DFT results

LDA gives a neutral S vacancy (site 2 of 5) in Hf2Zr2TaS10 (space group P-3m1) (45-atom cell, from the pure elements) (remark: doubtful: it includes the strain energy of another functional's geometry) a defect formation enthalpy ΔH$_{f}$ of 2.53 eV.
SCAN+rVV10 predicts that Ta3V2S8 (space group C2/m) has a N(E) within ~0.4 eV of E$_{F}$ of 0.387 states/eV per atom, a spin polarization around the Fermi energy of -9.94 % and a maximum spin magnetic moment on a single atom of 2.035 Bohr magnetons.
MVS predicts that VPt$_{2}$SSe$_{5}$ (space group Cm) has a total magnetic moment per atom of 0.11 μB per atom.
HISS predicts that a (100) film of Ti2Nb3Ru5 (about 13 Å thick ({211} on the underlying cubic axes), with Ni for the outermost Ru) has a N(E) within ~0.2 eV of E$_{F}$ of 0.323 states/eV per atom.
PET-OMAD-S (machine-learned potential) gives neutral V$_{\mathrm{Mg}}$ (next to 1 S and 3 Te) in Mg$_{2}$Zn$_{5}$STe$_{6}$ (space group R3m) (42-atom cell, from the pure elements) a defect formation enthalpy ΔH$_{f}$ of 3.20 eV.
HSE06 gives Se$_{\mathrm{S}}$ in Al$_{2}$SiS (space group I$\bar{4}$2d) (10% Se) a unit-cell parameter a of 5.559 angstrom, a c of 11.29 angstrom, an average bond length at the dopant site (4 nearest neighbors) of 2.519 angstrom and a relative change in volume per atom of 0.801 %.
SCAN+rVV10 predicts that Zr$_{12}$Al$_{5}$InN$_{6}$ (space group P$\bar{6}$2m) has a calculated band gap of 0.00 eV.
LDA (VWN) predicts that Si substituting for Al in Ti2AlN (space group P63/mmc) (25% Si) has a N(E) within ~0.4 eV of E$_{F}$ of 0.451 states/eV per atom.